## TlCsGeF6 (P312)
DFT (r2SCAN) results
energy above the ground-state hull: 58 meV atom⁻¹
cohesive energy (E_coh): 4.01 eV/atom
volumetric mass density: 4.45 g cm⁻³
E_form (SOC): -2.659 eV/atom

## Zr3C2 (C2/m)
DFT (r2SCAN) results
interband ε2 averaged over 800–2500 nm: 20

## In3MgCa4 (R-3m)
DFT (r2SCAN) results
ε2^inter(0.5 eV): 84
ε2^inter(0.75 eV): 21
ε2^inter(1 eV): 9.9
ε2^inter(1.25 eV): 14
ε2^inter(1.5 eV): 18
ε2^inter(2 eV): 13

## Li2Na3Br3Cl2 (I4/mmm)
r2SCAN+rVV10 results
in-plane (ab) electron effective mass: 0.39 m0
electron effective mass along c: 0.41 m0